First-principles data

Crystal  Space group  Functional  Result
Au₄InSb₂  P1̄, #2  DFT-r2SCAN  5s orbital population per Sb atom (occupied states) 1.8; occupied Sb 5s band center relative to the Fermi level -9.35 eV; 5p orbital population per Sb atom (occupied states) 3.4; occupied Sb 5p band center relative to the Fermi level -3.57 eV
La₃NTeSe  P2₁/m, #11  r2SCAN+rVV10  second-order elastic constant C46 3.0 GPa
MnAu₂  Pnma, #62  DFT-r2SCAN  Mn 3d PDOS at E_F (states/eV/Mn atom) 0.32; Au 5d PDOS at E_F (states/eV/Au atom) 0.076
Y₂Mn₂Co₁₅  R3̄m, #166  DFT-r2SCAN  mean atoms-in-molecules (AIM) charge on Y 1.69 e; mean atoms-in-molecules (AIM) charge on Mn 0.48 e; mean atoms-in-molecules (AIM) charge on Co -0.29 e
La₂Pd₃GaAs₄  P4̄m2, #115  DFT-r2SCAN  As 4p PDOS at E_F (states/eV/As atom) 0.45
NiPdAu₂O₄  C2/m, #12  r2SCAN+U  Ni 3d PDOS at E_F (states/eV/Ni atom) 0.013; Pd 4d PDOS at E_F (states/eV/Pd atom) 0.17; Au 5d PDOS at E_F (states/eV/Au atom) 0.041; O 2p PDOS at E_F (states/eV/O atom) 0.044
LaCuAg2  C2/c  DFT-r2SCAN  absorption cross section per particle volume (C_abs/V) for a small sphere immersed in water, 400 to 700 nm 20 μm²/μm³; absorption cross section per particle volume (C_abs/V) for a small sphere immersed in water, 700 to 1350 nm 6.8 μm²/μm³
Na₂PdBr₆  P2₁/c, #14  r2SCAN with spin–orbit coupling  SOC-induced valence-band spin splitting 0.00 meV; valence-band spin-splitting constant 0.00 eV Å; spin splitting of the conduction band 0.00 meV; conduction-band spin-splitting coefficient α 0.00 eV Å